DFT results

HISS predicts that a regular As-As bond with an added Cl atom near the Al2O3/As-terminated In0.5Ga0.5As(001) interface (1.2 Å deep in In0.5Ga0.5As, interface 1, top As-terminated In0.5Ga0.5As(001)/Al2O3 interface) (remark: one site in one model; the passivant doesn't stay bonded at the defect; includes a wider rearrangement of the stack; not checked against measurements) has a passivation reaction energy relative to Cl2 molecules, with the Fermi level at In0.5Ga0.5As midgap (negative if exothermic) of -1.96 eV and a passivation energy ΔE_pass with HCl as precursor and 1/2 H2 as by-product (negative = exothermic), E_F at midgap of In0.5Ga0.5As of -0.94 eV.
r²SCAN predicts that a normal Si–Si bond plus 2 extra Cl atoms near the interface of SiO2 with Si(001) (model 2) (z = 1.9 Å into Si, with z = 0 at interface 1) (remark: one site in one model; its depth differs with its charge; not checked against measurements) has a ΔE_pass (molecular Cl2 reference, E_F at Si midgap, negative if exothermic) of -1.85 eV and a passivation reaction energy (negative if exothermic) from 2 HCl, releasing H2 (Fermi level at mid-gap of Si) of 0.09 eV.